Computed values

compound	symmetry	system	method	remark	A_iso(²⁹Si) [MHz]	A_dip(²⁹Si) (A∥ = A_iso + 2A_dip) [MHz]
Si	-	H_i–Vac_Si center, charge 0, spin 1/2, about Cs symmetry, nucleus: Si with 4 Si at 2.35 to 2.36 Å, 3.81 Å from the atom with the most spin, mean of 2 alike	DD-PBE0 on HSE06 geometries	the isotropic part lacks core polarization	-27.5	-4.79
4H-SiC	P6_3mc, hexagonal	Mn_Si defect, 4H polytype, charge 0, spin 3/2, on the hexagonal site of Si, about C3v symmetry, nucleus: Si with 4 C at 1.88 to 1.89 Å, 3.09 Å from the atom with the most spin, mean of 6 alike	r2SCAN on HSE06 geometries	may be spin-contaminated; the isotropic part lacks core polarization	-10.8	-0.76